Calculated properties

Calculations on ZrCoGe [#62] with r2SCAN meta-GGA yield a net transport spin polarization along the majority-spin direction of 0.00 %, a minimum plasma frequency over all directions of 2.06 eV, a maximum plasma frequency over all directions of 2.54 eV, a resistivity scaling figure of merit ρ0 × λ of 21.7 10⁻¹⁶ Ω m², a ρ × λ (best axis) of 18.9 10⁻¹⁶ Ω m² and a product of bulk resistivity and mean free path along the least favourable axis of 26.3 10⁻¹⁶ Ω m².
Calculations on Y2Cu2Sn [P4/mbm] with r2SCAN meta-GGA yield a net transport spin polarization along the majority-spin direction of 0.00 %, a minimum plasma frequency over all directions of 2.80 eV, a maximum plasma frequency over all directions of 5.53 eV, a resistivity scaling figure of merit ρ0 × λ of 17.4 10⁻¹⁶ Ω m², a ρ × λ (best axis) of 9.7 10⁻¹⁶ Ω m² and a product of bulk resistivity and mean free path along the least favourable axis of 28.8 10⁻¹⁶ Ω m².
With r2SCAN meta-GGA, we obtain for Ir3Si [#140] a net transport spin polarization along the majority-spin direction of 0.00 %, a minimum plasma frequency over all directions of 2.42 eV, a maximum plasma frequency over all directions of 2.80 eV, a resistivity scaling figure of merit ρ0 × λ of 19.5 10⁻¹⁶ Ω m², a ρ × λ (best axis) of 18.5 10⁻¹⁶ Ω m² and a product of bulk resistivity and mean free path along the least favourable axis of 20.1 10⁻¹⁶ Ω m².
Calculations on Ti2Rh [I4/mmm] with r2SCAN meta-GGA yield a net transport spin polarization along the majority-spin direction of 0.00 %, a minimum plasma frequency over all directions of 3.25 eV, a maximum plasma frequency over all directions of 4.29 eV, a resistivity scaling figure of merit ρ0 × λ of 15.0 10⁻¹⁶ Ω m², a ρ × λ (best axis) of 13.0 10⁻¹⁶ Ω m² and a product of bulk resistivity and mean free path along the least favourable axis of 21.9 10⁻¹⁶ Ω m².
With r2SCAN meta-GGA, we obtain for SrCaAl4 [#216] a net transport spin polarization along the majority-spin direction of 0.00 %, a minimum plasma frequency over all directions of 5.63 eV, a maximum plasma frequency over all directions of 5.63 eV, a resistivity scaling figure of merit ρ0 × λ of 12.7 10⁻¹⁶ Ω m², a ρ × λ (best axis) of 12.7 10⁻¹⁶ Ω m² and a product of bulk resistivity and mean free path along the least favourable axis of 12.7 10⁻¹⁶ Ω m².
With r2SCAN meta-GGA, we obtain for LaIrCu [#62] a net transport spin polarization along the majority-spin direction of 0.00 %, a minimum plasma frequency over all directions of 2.28 eV, a maximum plasma frequency over all directions of 2.77 eV, a resistivity scaling figure of merit ρ0 × λ of 30.8 10⁻¹⁶ Ω m², a ρ × λ (best axis) of 30.0 10⁻¹⁶ Ω m² and a product of bulk resistivity and mean free path along the least favourable axis of 32.5 10⁻¹⁶ Ω m².
With r2SCAN meta-GGA, we obtain for FeRh5Al4 [P4/mmm] a net transport spin polarization along the majority-spin direction of 42 %, a minimum plasma frequency over all directions of 3.42 eV, a maximum plasma frequency over all directions of 4.22 eV, a resistivity scaling figure of merit ρ0 × λ of 21.1 10⁻¹⁶ Ω m², a ρ × λ (best axis) of 17.8 10⁻¹⁶ Ω m² and a product of bulk resistivity and mean free path along the least favourable axis of 33.4 10⁻¹⁶ Ω m².
Calculations on Fe2Co3Al [#65] with r2SCAN meta-GGA yield a net transport spin polarization along the majority-spin direction of 100 %, a minimum plasma frequency over all directions of 5.33 eV, a maximum plasma frequency over all directions of 5.78 eV, a resistivity scaling figure of merit ρ0 × λ of 14.8 10⁻¹⁶ Ω m², a ρ × λ (best axis) of 13.7 10⁻¹⁶ Ω m² and a product of bulk resistivity and mean free path along the least favourable axis of 16.5 10⁻¹⁶ Ω m².
Calculations on HfFeAl [#63] with r2SCAN meta-GGA yield a net transport spin polarization along the majority-spin direction of 0.00 %, a minimum plasma frequency over all directions of 1.76 eV, a maximum plasma frequency over all directions of 2.30 eV, a resistivity scaling figure of merit ρ0 × λ of 31.7 10⁻¹⁶ Ω m², a ρ × λ (best axis) of 26.0 10⁻¹⁶ Ω m² and a product of bulk resistivity and mean free path along the least favourable axis of 38.6 10⁻¹⁶ Ω m².
With r2SCAN+rVV10, we obtain for Rh2CuSb [#225] a net transport spin polarization along the majority-spin direction of 12 %, an rms Fermi velocity of 4.73 10⁵ m/s, a minimum plasma frequency over all directions of 5.11 eV, a resistivity scaling figure of merit ρ0 × λ of 11.2 10⁻¹⁶ Ω m², a ρ × λ (best axis) of 11.2 10⁻¹⁶ Ω m² and a product of bulk resistivity and mean free path along the least favourable axis of 11.2 10⁻¹⁶ Ω m².
Calculations on Gd2PdAl6Si4 [#166] with r2SCAN meta-GGA yield a net transport spin polarization along the majority-spin direction of 7 %, a minimum plasma frequency over all directions of 1.77 eV, a maximum plasma frequency over all directions of 4.43 eV, a resistivity scaling figure of merit ρ0 × λ of 24.6 10⁻¹⁶ Ω m², a ρ × λ (best axis) of 18.0 10⁻¹⁶ Ω m² and a product of bulk resistivity and mean free path along the least favourable axis of 93.5 10⁻¹⁶ Ω m².
With r2SCAN meta-GGA, we obtain for NiIr3Si2 [#115] a net transport spin polarization along the majority-spin direction of 0.00 %, a minimum plasma frequency over all directions of 6.42 eV, a maximum plasma frequency over all directions of 7.10 eV, a resistivity scaling figure of merit ρ0 × λ of 8.0 10⁻¹⁶ Ω m², a ρ × λ (best axis) of 7.5 10⁻¹⁶ Ω m² and a product of bulk resistivity and mean free path along the least favourable axis of 9.3 10⁻¹⁶ Ω m².
With r2SCAN meta-GGA, we obtain for TiRh2Be [Fm-3m] a net transport spin polarization along the majority-spin direction of 0.00 %, a minimum plasma frequency over all directions of 2.21 eV, a maximum plasma frequency over all directions of 2.21 eV, a resistivity scaling figure of merit ρ0 × λ of 56.6 10⁻¹⁶ Ω m², a ρ × λ (best axis) of 56.6 10⁻¹⁶ Ω m² and a product of bulk resistivity and mean free path along the least favourable axis of 56.6 10⁻¹⁶ Ω m².
With r2SCAN meta-GGA, we obtain for ErNi3Al9 [#155] a net transport spin polarization along the majority-spin direction of 0.00 %, a minimum plasma frequency over all directions of 3.07 eV, a maximum plasma frequency over all directions of 3.48 eV, a resistivity scaling figure of merit ρ0 × λ of 29.2 10⁻¹⁶ Ω m², a ρ × λ (best axis) of 27.3 10⁻¹⁶ Ω m² and a product of bulk resistivity and mean free path along the least favourable axis of 34.3 10⁻¹⁶ Ω m².
Calculations on TaNi3Pt4 [I4/mmm] with r2SCAN meta-GGA yield a net transport spin polarization along the majority-spin direction of 0.00 %, a minimum plasma frequency over all directions of 2.28 eV, a maximum plasma frequency over all directions of 3.09 eV, a resistivity scaling figure of merit ρ0 × λ of 17.9 10⁻¹⁶ Ω m², a ρ × λ (best axis) of 15.5 10⁻¹⁶ Ω m² and a product of bulk resistivity and mean free path along the least favourable axis of 26.2 10⁻¹⁶ Ω m².
Calculations on Mg2TiRh3 [#65] with r2SCAN meta-GGA yield a net transport spin polarization along the majority-spin direction of 0.00 %, a minimum plasma frequency over all directions of 4.35 eV, a maximum plasma frequency over all directions of 4.51 eV, a resistivity scaling figure of merit ρ0 × λ of 15.7 10⁻¹⁶ Ω m², a ρ × λ (best axis) of 15.6 10⁻¹⁶ Ω m² and a product of bulk resistivity and mean free path along the least favourable axis of 16.0 10⁻¹⁶ Ω m².
Calculations on Fe2MoAl [Fm-3m] with r2SCAN meta-GGA yield a net transport spin polarization along the majority-spin direction of 0.00 %, a minimum plasma frequency over all directions of 4.21 eV, a maximum plasma frequency over all directions of 4.21 eV, a resistivity scaling figure of merit ρ0 × λ of 12.7 10⁻¹⁶ Ω m², a ρ × λ (best axis) of 12.7 10⁻¹⁶ Ω m² and a product of bulk resistivity and mean free path along the least favourable axis of 12.7 10⁻¹⁶ Ω m².
Calculations on γ′-trinickel aluminide with r2SCAN meta-GGA yield a net transport spin polarization along the majority-spin direction of 4 %, a minimum plasma frequency over all directions of 4.49 eV, a maximum plasma frequency over all directions of 4.49 eV, a resistivity scaling figure of merit ρ0 × λ of 11.6 10⁻¹⁶ Ω m², a ρ × λ (best axis) of 11.6 10⁻¹⁶ Ω m² and a product of bulk resistivity and mean free path along the least favourable axis of 11.6 10⁻¹⁶ Ω m².
With r2SCAN meta-GGA, we obtain for Ni3Ir2 [R-3m] a net transport spin polarization along the majority-spin direction of 14 %, a minimum plasma frequency over all directions of 4.95 eV, a maximum plasma frequency over all directions of 6.95 eV, a resistivity scaling figure of merit ρ0 × λ of 6.4 10⁻¹⁶ Ω m², a ρ × λ (best axis) of 5.5 10⁻¹⁶ Ω m² and a product of bulk resistivity and mean free path along the least favourable axis of 9.5 10⁻¹⁶ Ω m².
With r2SCAN meta-GGA, we obtain for YCu4Si3 [#123] a net transport spin polarization along the majority-spin direction of 0.00 %, a minimum plasma frequency over all directions of 5.27 eV, a maximum plasma frequency over all directions of 6.40 eV, a resistivity scaling figure of merit ρ0 × λ of 11.9 10⁻¹⁶ Ω m², a ρ × λ (best axis) of 10.8 10⁻¹⁶ Ω m² and a product of bulk resistivity and mean free path along the least favourable axis of 14.6 10⁻¹⁶ Ω m².
Calculations on YCu6Al6 [#71] with r2SCAN meta-GGA yield a net transport spin polarization along the majority-spin direction of 0.00 %, a minimum plasma frequency over all directions of 4.82 eV, a maximum plasma frequency over all directions of 6.29 eV, a resistivity scaling figure of merit ρ0 × λ of 14.5 10⁻¹⁶ Ω m², a ρ × λ (best axis) of 10.6 10⁻¹⁶ Ω m² and a product of bulk resistivity and mean free path along the least favourable axis of 17.9 10⁻¹⁶ Ω m².
With r2SCAN meta-GGA, we obtain for TiRh8 [I4/mmm] a net transport spin polarization along the majority-spin direction of 0.00 %, a minimum plasma frequency over all directions of 4.32 eV, a maximum plasma frequency over all directions of 5.37 eV, a resistivity scaling figure of merit ρ0 × λ of 8.7 10⁻¹⁶ Ω m², a ρ × λ (best axis) of 6.9 10⁻¹⁶ Ω m² and a product of bulk resistivity and mean free path along the least favourable axis of 10.0 10⁻¹⁶ Ω m².
Calculations on CaNi2Al [#194] with r2SCAN meta-GGA yield a net transport spin polarization along the majority-spin direction of 0.00 %, a minimum plasma frequency over all directions of 3.26 eV, a maximum plasma frequency over all directions of 6.32 eV, a resistivity scaling figure of merit ρ0 × λ of 10.0 10⁻¹⁶ Ω m², a ρ × λ (best axis) of 7.7 10⁻¹⁶ Ω m² and a product of bulk resistivity and mean free path along the least favourable axis of 24.8 10⁻¹⁶ Ω m².
Calculations on Mn5Co6Ge [#71] with r2SCAN meta-GGA yield a net transport spin polarization along the majority-spin direction of 100 %, a minimum plasma frequency over all directions of 2.50 eV, a maximum plasma frequency over all directions of 2.88 eV, a resistivity scaling figure of merit ρ0 × λ of 18.8 10⁻¹⁶ Ω m², a ρ × λ (best axis) of 17.5 10⁻¹⁶ Ω m² and a product of bulk resistivity and mean free path along the least favourable axis of 21.4 10⁻¹⁶ Ω m².
Calculations on D019 Co3Pt [#194] with r2SCAN meta-GGA yield a net transport spin polarization along the majority-spin direction of 78 %, a minimum plasma frequency over all directions of 5.38 eV, a maximum plasma frequency over all directions of 6.27 eV, a resistivity scaling figure of merit ρ0 × λ of 11.4 10⁻¹⁶ Ω m², a ρ × λ (best axis) of 9.1 10⁻¹⁶ Ω m² and a product of bulk resistivity and mean free path along the least favourable axis of 13.1 10⁻¹⁶ Ω m².
With r2SCAN+rVV10, we obtain for Ho2RhCu [#11] a net transport spin polarization along the majority-spin direction of 0.00 %, an rms Fermi velocity of 4.57 10⁵ m/s, a minimum plasma frequency over all directions of 3.32 eV, a resistivity scaling figure of merit ρ0 × λ of 13.6 10⁻¹⁶ Ω m², a ρ × λ (best axis) of 10.3 10⁻¹⁶ Ω m² and a product of bulk resistivity and mean free path along the least favourable axis of 21.7 10⁻¹⁶ Ω m².
With r2SCAN meta-GGA, we obtain for LaCo8Si5 [#140] a net transport spin polarization along the majority-spin direction of 95 %, a minimum plasma frequency over all directions of 1.90 eV, a maximum plasma frequency over all directions of 2.28 eV, a resistivity scaling figure of merit ρ0 × λ of 29.4 10⁻¹⁶ Ω m², a ρ × λ (best axis) of 26.6 10⁻¹⁶ Ω m² and a product of bulk resistivity and mean free path along the least favourable axis of 37.4 10⁻¹⁶ Ω m².
Calculations on NiAs-type CuSn with r2SCAN meta-GGA yield a net transport spin polarization along the majority-spin direction of 0.00 %, a minimum plasma frequency over all directions of 7.28 eV, a maximum plasma frequency over all directions of 8.59 eV, a resistivity scaling figure of merit ρ0 × λ of 9.4 10⁻¹⁶ Ω m², a ρ × λ (best axis) of 8.7 10⁻¹⁶ Ω m² and a product of bulk resistivity and mean free path along the least favourable axis of 11.3 10⁻¹⁶ Ω m².
With r2SCAN meta-GGA, we obtain for Cu2HfGa [#225] a net transport spin polarization along the majority-spin direction of 0.00 %, a minimum plasma frequency over all directions of 5.98 eV, a maximum plasma frequency over all directions of 5.98 eV, a resistivity scaling figure of merit ρ0 × λ of 11.9 10⁻¹⁶ Ω m², a ρ × λ (best axis) of 11.9 10⁻¹⁶ Ω m² and a product of bulk resistivity and mean free path along the least favourable axis of 11.9 10⁻¹⁶ Ω m².
With r2SCAN meta-GGA, we obtain for MnGaAl [#129] a net transport spin polarization along the majority-spin direction of 0.00 %, a minimum plasma frequency over all directions of 2.32 eV, a maximum plasma frequency over all directions of 5.87 eV, a resistivity scaling figure of merit ρ0 × λ of 13.6 10⁻¹⁶ Ω m², a ρ × λ (best axis) of 9.8 10⁻¹⁶ Ω m² and a product of bulk resistivity and mean free path along the least favourable axis of 62.4 10⁻¹⁶ Ω m².
With r2SCAN meta-GGA, we obtain for Cu3Au-type ScIr3 a net transport spin polarization along the majority-spin direction of 0.00 %, a minimum plasma frequency over all directions of 6.28 eV, a maximum plasma frequency over all directions of 6.28 eV, a resistivity scaling figure of merit ρ0 × λ of 6.3 10⁻¹⁶ Ω m², a ρ × λ (best axis) of 6.3 10⁻¹⁶ Ω m² and a product of bulk resistivity and mean free path along the least favourable axis of 6.3 10⁻¹⁶ Ω m².
With r2SCAN meta-GGA, we obtain for LaCo2Ge2 [#139] a net transport spin polarization along the majority-spin direction of 0.00 %, a minimum plasma frequency over all directions of 2.85 eV, a maximum plasma frequency over all directions of 3.53 eV, a resistivity scaling figure of merit ρ0 × λ of 17.3 10⁻¹⁶ Ω m², a ρ × λ (best axis) of 13.9 10⁻¹⁶ Ω m² and a product of bulk resistivity and mean free path along the least favourable axis of 19.7 10⁻¹⁶ Ω m².